First-principles data

With HSE06 hybrid DFT, we obtain for the (100) surface of Ga3N2P (Imm2) (10.2 Å film) a mean distance to the nearest neighbour of 1.984 Å, a distance between the film's outermost nuclei of 9.576 Å and a shortest distance between two atoms of 1.856 Å.

Calculations on the (100) surface of tetragonal TiSr2O3F2 (P4/nmm, no. 129) (film 3.8 angstroms in thickness) with HSE06 hybrid DFT yield a mean distance to the nearest neighbour of 2.108 Å, a distance between the film's outermost nuclei of 5.536 Å and a shortest distance between two atoms of 1.746 Å.

With r2SCAN meta-GGA, we obtain for the (11-20) surface of rhombohedral TlVF2 (R-3m, no. 166) (film 4.9 angstroms in thickness) a mean distance to the nearest neighbour of 2.317 Å, a distance between the film's outermost nuclei of 3.506 Å and a shortest distance between two atoms of 1.996 Å.

With DFT (PBEsol), we obtain for the (110) surface of Ti2MnFe (P4/mmm) (4.1 Å film) a mean distance to the nearest neighbour of 2.384 Å, a distance between the film's outermost nuclei of 2.223 Å and a shortest distance between two atoms of 2.375 Å.

With DFT (PBEsol), we obtain for a (110) film of AuMgBa2 (film thickness ~8 Å, plane indexed on the ordered lattice, Ag replacing the outermost Au atoms) a mean distance to the nearest neighbour of 3.411 Å, a height between the outermost atoms of 5.825 Å and a distance from a replaced site to the nearest atom of the rest of the film of 3.284 Å.

Calculations on the (110) surface of RuCo4Ni3 (Pmm2) (10.1 Å film) with DFT (PBEsol) yield a mean distance to the nearest neighbour of 2.421 Å, a distance between the film's outermost nuclei of 8.150 Å and a shortest distance between two atoms of 2.391 Å.

With DFT (PBEsol), we obtain for the (100) surface of HoCu2Si2 (I4/mmm) (7.8 Å film) a mean distance to the nearest neighbour of 2.453 Å, a distance between the film's outermost nuclei of 6.148 Å and a shortest distance between two atoms of 2.305 Å.

With HSE06+D3, we obtain for a sheet of monoclinic Hf5S5Se3Te2 (Cm, no. 8) (2 ML) a mean distance to the nearest neighbour of 2.598 Å, a height between the outermost atoms of 9.726 Å and a mean spacing of the layers of 6.421 Å.

Calculations on the (001) surface of cubic HfGe (Fm-3m, no. 225) (film 21.5 angstroms in thickness) with r2SCAN meta-GGA yield a mean distance to the nearest neighbour of 2.679 Å, a distance between the film's outermost nuclei of 19.30 Å and a shortest distance between two atoms of 2.614 Å.

Calculations on the (100) surface of tetragonal Zn2Hg2MgTe5 (I-4m2, no. 119) (film 4.5 angstroms in thickness) with HSE06 hybrid DFT yield a mean distance to the nearest neighbour of 2.657 Å, a distance between the film's outermost nuclei of 3.162 Å and a shortest distance between two atoms of 2.573 Å.

With r2SCAN meta-GGA, we obtain for the (110) surface of half-Heusler NiTiSb (film 10.4 angstroms in thickness) a mean distance to the nearest neighbour of 2.495 Å, a distance between the film's outermost nuclei of 8.733 Å and a shortest distance between two atoms of 2.373 Å.

Calculations on the (11-20) surface of CrMoCN (P-3m1) (6.9 Å film) with r2SCAN meta-GGA (remark: doubtful) yield a mean distance to the nearest neighbour of 2.005 Å, a distance between the film's outermost nuclei of 5.496 Å and a shortest distance between two atoms of 1.912 Å.

With r2SCAN meta-GGA, we obtain for the (110) surface of LaYGa2 (P4/mmm) (5.1 Å film) a mean distance to the nearest neighbour of 3.083 Å, a distance between the film's outermost nuclei of 3.306 Å and a shortest distance between two atoms of 3.030 Å.

With r2SCAN meta-GGA, we obtain for the (101) surface of tetragonal GaNb (I4_1/amd, no. 141) (film 10.7 angstroms in thickness) a mean distance to the nearest neighbour of 2.538 Å, a distance between the film's outermost nuclei of 9.784 Å and a shortest distance between two atoms of 2.386 Å.

With HSE06+D3, we obtain for a sheet of rhombohedral Li2TeI6 (R-3, no. 148) (2 ML) a mean distance to the nearest neighbour of 2.939 Å, a height between the outermost atoms of 10.34 Å and a mean spacing of the layers of 6.957 Å.

Calculations on the (100) surface of tetragonal Ga2TiZr2 (P4/mbm, no. 127) (film 10.5 angstroms in thickness) with r2SCAN meta-GGA yield a mean distance to the nearest neighbour of 2.677 Å, a distance between the film's outermost nuclei of 9.156 Å and a shortest distance between two atoms of 2.518 Å.